{"formula": "a-SiOCN containing 11 at.% H (Si40O40N18C10H14 cell)", "case": "one CO2 molecule, at one cell's bottleneck, in a ring of 11 Si, 1 C, 3 N and 7 O atoms, centred 2.17 Å from the nearest atom of the undisturbed glass, closest contact C to H 2.32 Å, at the transition state", "xc": "r²SCAN+rVV10", "remark": "the glass is a bond-switching model; for the intact gas, which may also react with the glass", "net charge of the molecule from Bader analysis [e]": -0.03, "max. bond length (molecule) [Å]": 1.170, "maximum atomic displacement of the glass [Å]": 0.15, "energy cost of deforming the glass [eV]": 0.06}
{"formula": "Mn at the Σ13 symmetric tilt grain boundary of fcc Cu with boundary plane (510) and tilt axis [001]", "case": "solute coverage of one atom per 0.98 nm²", "xc": "r²SCAN", "remark": "not checked against measurements", "surface segregation energy from a substitutional site in bulk Cu, solute at its most stable site on either fracture surface (negative if bound) [eV]": -0.20}
{"formula": "tetragonal (P42/nmc) Hf0.5Zr0.5O2 with Ca on 3.12% of the cation sites and compensating vacancies on 1.56% of the O sites", "case": "stress-free, one quasi-random Zr16Hf15CaO63 cell", "xc": "LDA", "remark": "not checked against measurements", "calculated bandgap energy (counting any defect levels) [eV]": 4.00}
{"formula": "non-crystalline In-Ga oxide of metal composition In:Ga = 1:1", "case": "14 O atoms (those within 4 Å of the defect) at an O vacancy holding one H (charge +1; as H on metal; the missing O was bonded to 2 In and 1 Ga; nearest metals In at 1.8 Å, In at 2.0 Å, Ga at 2.8 Å, In at 3.6 Å and Ga at 3.7 Å)", "xc": "r²SCAN", "remark": "not checked against measurements; a learned potential made the glass; includes a lasting rearrangement of the glass; without the cell's charged background, about 0.2 eV higher per unit of positive charge", "site-averaged initial-state O 1s CLBE shift relative to the same sites without the defect [eV]": -0.02}
{"formula": "the reaction PH3* → PH2* + H* on Ni-terminated δ-Ni2Si(100) (axes b < a < c)", "xc": "r²SCAN+rVV10//rev-vdW-DF2", "remark": "the same calculation in rev-vdW-DF2 missed its lab check", "Ea from the adsorbed reactant [eV]": 0.06, "transition-state energy relative to the gas-phase reactant [eV]": -1.65}
{"formula": "the gas-phase dissociative ionization e⁻ + ZrCp(NH2)2 → ZrCp(NH2)⁺ + NH2 + 2 e⁻", "xc": "ωB97M-V//ωB97X-D3(BJ)", "remark": "not checked against measurements", "reaction threshold energy from thermochemistry at 0 K [eV]": 10.01}
{"formula": "the reaction AlI* + H* → Al* + HI* on Mo(111)", "xc": "optB88-vdW//rev-vdW-DF2", "remark": "this method puts whole depositions too far uphill", "ΔrE for separately adsorbed species [eV]": 1.80}
{"formula": "amorphous MoO3 with an OH density of 4.1 nm⁻², as a model of native Mo oxide", "case": "reaction Hacac → acac* + H* (by O-H scission; Hacac = acetylacetone (enol)), lateral cell area: 1.46 nm²", "xc": "r²SCAN+rVV10", "remark": "one patch of a glass that a learned potential made", "Bader net atomic charge of the reacting Mo at the saddle point [e]": 2.77, "Bader net atomic charge of the reacting H at the saddle point [e]": 0.66}
{"formula": "hcp Ru (10-13)[1-210] symmetric tilt grain boundary containing Cu", "case": "solute coverage of one atom per 0.67 nm²", "xc": "r²SCAN", "remark": "this method missed its lab check", "lowest segregation energy, referenced to a substitutional site in bulk Ru (negative values favour segregation) [eV]": -0.60}
{"formula": "the reaction Ni(tmeda)Cl2* → Ni(CH3N(CH2)CH2CH2N(CH3)CH3)Cl2* + H* on Al/Ni-terminated NiAl(110) precovered with 6.1 Cl per nm²", "case": "1.64 nm² cell, tmeda: tetramethylethylenediamine", "xc": "r²SCAN+rVV10//rev-vdW-DF2", "remark": "the same calculation in rev-vdW-DF2 missed its lab check on clean surfaces' barriers; the search may have missed a lower arrangement of the layer; the barrier may be too low, as DFT didn't follow the whole path; any barrier to entering the layer is left out; may be bound too weakly, as this method favours another spin", "transition-state energy relative to the gas-phase reactant [eV]": -0.24}
{"formula": "clean Si(001) 2×1", "case": "reaction AsH2C(CH3)3(g) → AsHC(CH3)3* + H* (dissociative adsorption) at neighbouring atoms of two dimers in one row (bare Ge and bare Ge), 2.36 nm² slab cell", "xc": "r²SCAN+rVV10", "remark": "the path was followed in a higher electronic state", "ZPE(product) − ZPE(separated reactants) [eV]": 0.01}
{"formula": "amorphous InGaZnO4 cooled from the melt at 3 K/ps", "case": "Zn atom (neighbours O at 1.93, 1.93, 2.04 and 2.05 Å; H at 1.74 Å; nearest metal In at 2.90 Å; 1.74 Å from the defect) at interstitial H (charge 0; as H on metal; nearest metals Zn at 1.7 Å, In at 2.4 Å, Ga at 2.5 Å, Ga at 2.6 Å and In at 3.0 Å)", "xc": "LAK on r²SCAN geometries", "remark": "a learned potential made the glass; this form is never the stable one in HSE06", "integrated s spin density within the atom's PAW sphere [electrons]": -0.016, "p component of the local spin magnetization in the PAW sphere [electrons]": -0.003, "l = 2 spin population in the atom's PAW augmentation sphere [electrons]": 0.083}
{"formula": "otherwise H-covered Si(001)-2×1", "case": "band of the scissor of SiH2 bonded to Ge and Si (one mode per cell) at the reacting site after the step Si2H6(g) → Si2H5* + H* (at the two atoms of one dimer (bare Si and bare Ge)), 2.4 nm² cell", "xc": "PBEsol", "remark": "the product may have lower forms", "ν̃_harm [cm^-1]": 868}
{"formula": "Σ61 (954)[-111] symmetric tilt grain boundary in fcc Al", "xc": "PBEsol + Landauer transport", "remark": "the same calculation in r2SCAN missed its lab check", "Sharvin-corrected specific resistance [fΩ m²]": 0.305, "electron reflection coefficient R (mean) [%]": 31.2, "ballistic Landauer conductance per unit area [×10¹⁵ S/m²]": 1.026}
{"formula": "the gas-phase ion-pair formation e⁻ + TiCp2Cl → TiCpCl⁺ + Cp⁻ + e⁻", "xc": "B2GP-PLYP-D3(BJ)//ωB97X-D3(BJ)", "remark": "not checked against measurements", "reaction threshold energy from thermochemistry at 0 K [eV]": 8.70}
{"formula": "gaseous MoCl(NH2)", "case": "name: amidochloromolybdenum", "xc": "B2GP-PLYP-D3(BJ)//ωB97X-D3(BJ)", "remark": "not checked against measurements; a ground state's spin is unsure", "adiabatic EA [eV]": 1.12, "vertical photodetachment energy of the anion [eV]": 1.59}
{"formula": "an isolated pair of neutral Al and Br atoms", "case": "lowest electronic state found", "xc": "scalar-relativistic r²SCAN", "energy of the HOMO with the atoms 1.1 Å apart [eV]": -3.78, "energy of the HOMO with the atoms 1.2 Å apart [eV]": -4.10, "energy of the HOMO with the atoms 1.3 Å apart [eV]": -4.37, "energy of the HOMO with the atoms 1.4 Å apart [eV]": -4.57, "energy of the HOMO with the atoms 1.5 Å apart [eV]": -4.74, "energy of the HOMO with the atoms 1.6 Å apart [eV]": -4.90}
{"formula": "Al-terminated θ-CuAl2(100) roughened by a half-monolayer strip of its own atoms between two straight steps", "case": "cut with its top layer 1.09 Å above the next (Al) layer, steps about 12.0 Å apart, 115 Å² surface cell", "xc": "r²SCAN + Boltzmann transport", "remark": "this method missed its lab check on pure metals; the bare face reconstructs in this cell", "fraction of drift momentum lost in surface scattering, 1 - p (0 if specular)": 0.801, "⟨Δρ·d⟩ per surface, average over current directions, thick film [μΩ cm nm]": 11.68, "product of film thickness and extra resistivity from each surface of a thick film, in the [001] direction along the step edges [μΩ cm nm]": 9.41, "surface-scattering resistivity × thickness per surface of a thick film, for transport across the steps along [010] [μΩ cm nm]": 13.92}
{"formula": "amorphous SiO2 surface bearing 4.1 OH groups per nm²", "case": "reaction O-H* + SiMe3(NEt2) → O-SiMe2(NEt2)* + CH4 (first ligand exchange), 1.45 nm² slab cell", "xc": "transition-state theory on rev-vdW-DF2//r²SCAN+rVV10", "remark": "r2SCAN+rVV10 missed its lab check on barriers; one patch of a glass that a learned potential made", "log k (base 10, s⁻¹) referenced to the adsorbed state, T = 100 °C": -5.1, "log k (base 10, s⁻¹) referenced to the adsorbed state, T = 200 °C": -1.3, "log k (base 10, s⁻¹) referenced to the adsorbed state, T = 300 °C": 1.1, "log k (base 10, s⁻¹) referenced to the adsorbed state, T = 400 °C": 2.8}
{"formula": "defect complex V_O + 2 F near the heterointerface of an amorphous SiO2 film on amorphous InGaZnO4", "case": "within non-crystalline InGaZnO4, 1.2 Å from interface no. 2", "xc": "HSE06", "remark": "one site in one model; includes a wider rearrangement of the stack; a lower structure may be missing; not checked against measurements", "passivation reaction energy referenced to F2 molecules, with the Fermi level at mid-gap of amorphous InGaZnO4 (negative = exothermic) [eV]": -5.58, "energy change on passivating with 2 HF and liberating H2 (negative if exothermic), EF at mid-gap of amorphous InGaZnO4 [eV]": 0.23}
{"formula": "β-Ga2O3 (C2/m) with Nb on 8.33% of the Ga sites (3.2×10²¹ cm⁻³)", "case": "periodic array of neutral dopants, site beside 6 O, at the undoped r2SCAN lattice, site symmetry m, no spin-orbit coupling", "xc": "LAK on r²SCAN geometries", "remark": "the same calculation in HSE06 missed its lab check; dopant states pin the Fermi level, so the carrier count is an estimate", "optical effective mass along a of the undoped host in the rigid-band approximation at the same electron concentration [m₀]": 0.350, "rigid-band optical effective mass of the undoped host along the b axis at the same electron density [m₀]": 0.347, "optical effective mass perpendicular to the ab plane of the undoped host in the rigid-band approximation at the same electron concentration [m₀]": 0.338}
{"formula": "gaseous ZrF3Cl", "case": "name: chlorotrifluorozirconium", "xc": "binary-encounter-Bethe (BEB) theory on Hartree-Fock orbitals with an ωB97M-V threshold", "remark": "not checked against measurements; Hartree-Fock's electronic state may differ from DFT's", "kiz (Maxwellian, Te = 2 eV) [m³/s]": 6.2e-17, "kiz (Maxwellian, Te = 3 eV) [m³/s]": 7.5e-16, "kiz (Maxwellian, Te = 5 eV) [m³/s]": 6.7e-15, "kiz (Maxwellian, Te = 10 eV) [m³/s]": 4.5e-14}
{"formula": "polar orthorhombic (Pca21) HfO2 with V on 12.5% of the cation sites and compensating vacancies on 3.12% of the cation sites", "case": "stress-free, one quasi-random Hf27V4O64 cell, uniform polarization reversal with oxygen crossing the cation planes, through Pbcm", "xc": "r²SCAN+rVV10", "average volume per cation in the transition-state structure [Å³]": 31.88, "calculated bandgap energy (at the transition state) [eV]": 1.78}
{"formula": "Rh", "sg": "Fm-3m", "case": "Cu_Rh defect", "xc": "r²SCAN", "remark": "not checked against measurements", "heat of solution of Cu from bulk copper [eV]": 0.33}